DFT results

compound	space group	system	functional	remark	result
Au<sub>14</sub>GeMn	Amm2, #38	neutral missing Au atom (site 4 of 7), 32-atom simulation cell	PBEsol	-	density of electronic states g(E) within roughly 0.4 eV on either side of the Fermi level 0.386 states/eV per atom; spin polarization near the Fermi level -14.22 %; largest on-site spin moment 4.054 μB
CrMg<sub>3</sub>N<sub>4</sub>	Pmn2<sub>1</sub>, #31	O dopant on a N site (site 2 of 3), 1/16 substitution	r2SCAN	-	calculated energy gap between occupied and unoccupied states 0.402 eV
N<sub>2</sub>NbV	Imm2, #44	(100) surface, thickness t = 5.7 Å	r2SCAN	doubtful: it includes the strain energy of another functional's geometry	E<sub>surf</sub> 3.0 J/m^2
HfTiN	P3m1	(11-20) surface, 15.5 Å film	r2SCAN	-	calculated E<sub>gap</sub> 0.0 eV
H<sub>6</sub>K<sub>2</sub>Mn	Fm-3m, #225	-	LAK	-	calculated max. energy gap near E<sub>F</sub> 3.593 eV; calculated energy gap between occupied and unoccupied states 3.593 eV
chalcopyrite silver thiogallate	-	Pd dopant on an Ag site, 12.5% Pd doping	r2SCAN	-	total spin moment per cell 1 μB; largest on-site spin moment 0.580 μB
Hf<sub>2</sub>IrO<sub>8</sub>W	Cmm2, #35	(100) surface, thickness t = 10.2 Å	LDA	-	work function φ 5.5 eV
AsSSc<sub>2</sub>	R-3m, #166	(10-10) surface, thickness t = 10.8 Å	r2SCAN	-	work function φ 3.8 eV
C<sub>3</sub>FeSc<sub>3</sub>	Cmcm, #63	neutral missing Fe atom, 28-atom simulation cell	PBEsol	doubtful: the cells may be in different spin or electronic states, so their differences needn't come from the stated change	spin polarization near the Fermi level 4.68 %; total spin moment per cell 2.342 μB; largest on-site spin moment 0.740 μB
PdPt<sub>3</sub>Se<sub>8</sub>	R-3, #148	-	MACE-MPA-0 (machine-learned potential)	-	K<sub>0</sub> 88 GPa
Sc2InAlC	P4/mmm	Zn substituting for In, 12.5% Zn	HSE06	-	density of electronic states g(E) within roughly 0.4 eV on either side of the Fermi level 0.199 states/eV per atom
AuIr<sub>2</sub>Zn<sub>3</sub>	P4/mmm, #123	(101) surface, thickness t = 11.6 Å	r2SCAN	-	E<sub>surf</sub> 1.9 J/m^2
As<sub>4</sub>Ni<sub>4</sub>Ti<sub>3</sub>	I-42m, #121	neutral Ni antisite on the Ti site (site 2 of 2), relative to the pure elements, supercell of 33 atoms	HSE06	doubtful: it includes the strain energy of another functional's geometry	energy of formation 3.3 eV
GeInLa<sub>4</sub>	P2<sub>1</sub>/m, #11	neutral missing La atom (next to 2 Ge and 1 In), 24-atom simulation cell	r2SCAN+SOC	-	density of electronic states g(E) within roughly 0.4 eV on either side of the Fermi level 0.997 states/eV per atom
BaO<sub>6</sub>Sr<sub>5</sub>	C2/m, #12	(010) surface, thickness t = 16.5 Å	SG4	doubtful: it includes the strain energy of another functional's geometry	E<sub>surf</sub> 1.2 J/m^2
La<sub>3</sub>ScTe<sub>6</sub>Y<sub>2</sub>	P-1, #2	-	LDA	-	density of electronic states g(E) within roughly 0.4 eV on either side of the Fermi level 0.634 states/eV per atom
ordered Mg<sub>0.75</sub>Cd<sub>0.25</sub>B<sub>2</sub>	P6/mmm, #191	-	WC	-	density of electronic states g(E) within roughly 0.4 eV on either side of the Fermi level 0.215 states/eV per atom
GeSi<sub>5</sub>Ta<sub>3</sub>	C2, #5	(001) surface, thickness t = 19.8 Å	rev-vdW-DF2	doubtful: it includes the strain energy of another functional's geometry	E<sub>surf</sub> 2.6 J/m^2
BBaNaO<sub>3</sub>	C2/m, #12	H dopant on an O site (site 1 of 2), 1/24 substitution	TM	-	calculated max. energy gap near E<sub>F</sub> 3.021 eV; calculated energy gap between occupied and unoccupied states 0.598 eV
nickel monoboride	I4<sub>1</sub>/amd, #141	(110) surface, thickness t = 5.2 Å	LDA	-	density of electronic states g(E) within roughly 0.2 eV on either side of the Fermi level 0.455 states/eV per atom
AgSn<sub>5</sub>	Fmmm, #69	neutral Sn antisite on the Ag site, 24-atom simulation cell	HSE06	-	density of electronic states g(E) within roughly 0.4 eV on either side of the Fermi level 0.407 states/eV per atom
SrRh2SiGe	P4/nmm	(110) surface, 4.2 Å film	r2SCAN	-	calculated E<sub>gap</sub> 0.0 eV
BiIn<sub>2</sub>O<sub>5</sub>	C2/c, #15	-	PBEsol	-	volume per atom 14 A^3/atom
ordered LaIr<sub>2</sub>As<sub>0.5</sub>P<sub>1.5</sub>	P-4m2, #115	Si dopant on an As site, 1/4 substitution	PBEsol	-	density of electronic states g(E) within roughly 0.4 eV on either side of the Fermi level 0.452 states/eV per atom